Simulation summary

compound  case  theory  remark  result
SrTiO<sub>3</sub> in non-crystalline form  reaction Sr-O + H2 → Sr-H + H-O of one molecule with one Sr-O bond, one Sr–O bond (2.54 Å, chosen for a low saddle-point energy), Sr under attack 7-fold coordinated by O, leaving O shared by 1 Ti and 3 Sr at 100°, 104° and 146° to the bond  PBE0-D3(BJ) on r²SCAN+rVV10 geometries  the same calculation in r2SCAN+rVV10 missed its lab check on reaction energies; a learned potential made the glass; other bonds change too; the search is unsure in glasses with a metal; reducing the cations instead may be far more favourable; the attacked bond doesn't fully break  reaction energy (from the free gas and the empty glass, negative if favourable) 0.03 eV
the reaction cyclo[C(CHCH3)CH(O)CHCHCH]* → cyclo[C(CHCH2)CH(O)CHCHCH]* + H* on Rh(100)  -  rev-vdW-DF2  not checked against measurements  reaction energy (each species adsorbed separately) -0.35 eV
B/P co-doped amorphous silica (3 B and 2 P per 14 Si, Si<sub>28</sub>B<sub>6</sub>P<sub>4</sub>O<sub>75</sub> supercell)  reaction P-O + CH3OH → P-OCH3 + H-O of one molecule with one P-O bond, local environment of one typical 1.59 Å bond: 4 O around the attacked P, 1 P and 1 Si around the departing O, with a 129° bond angle at the latter  rev-vdW-DF2 on r²SCAN+rVV10 geometries  the same calculation in r2SCAN+rVV10 missed its lab check on reaction energies; the glass is a bond-switching model  reaction energy (from the free gas and the empty glass, negative if favourable) 0.08 eV
N<sub>2</sub>H<sub>4</sub>* → 2 NH<sub>2</sub>* on C<sub>6</sub>H<sub>6</sub>-precovered Mo(321) (1.2 C<sub>6</sub>H<sub>6</sub>/nm²)  A = 1.67 nm²  r²SCAN+rVV10//rev-vdW-DF2  not checked against measurements  reaction energy (each species adsorbed separately) -3.79 eV
otherwise bare Ge(001)-(2×1)  reaction AsH2* → AsH* + H* (decomposition of an adsorbed fragment; the group's H moves to a surface Ge atom that is three or more bonds from its site, and its As atom bonds to a surface Ge atom that is two bonds from its site) at the two atoms of one dimer (Ge-AsH2 and Ge-H), surface supercell of 2.56 nm²  RPBE//r²SCAN+rVV10  not checked against measurements  reaction energy (to the product, at the best site found) -0.11 eV
*PFO → *PO + *F over Pt(111)  -  r²SCAN+rVV10//rev-vdW-DF2  not checked against measurements  reaction energy (each species adsorbed separately) 0.89 eV
the reaction Hf(CH3OH)(MeCp)2N* → Hf(MeCp)2N* + CH3OH* on Hf/N-terminated HfN(100)  -  optB88-vdW//rev-vdW-DF2  this method puts whole depositions too far uphill; an adsorbate's ring lies on the surface, and has nearly left its metal  reaction energy (each species adsorbed separately) -0.42 eV
CaMgSi<sub>2</sub>O<sub>6</sub> in non-crystalline form  reaction Ca-O + HF → Ca-F + H-O of one molecule with one Ca-O bond, at one typical 2.26 Å bond of the attacked CaO6 unit, leaving-group O attached to 1 Si and 3 Ca, its other bonds at 90°, 117° and 127° to this one  r²SCAN on r²SCAN+rVV10 geometries  the same calculation in r2SCAN+rVV10 missed its lab check on reaction energies; a learned potential made the glass; other bonds change too; the search is unsure in glasses with a metal; the molecule falls apart with no barrier; the attacked bond doesn't fully break; includes a lasting rearrangement of the glass  reaction energy (from the free gas and the empty glass, negative if favourable) 0.08 eV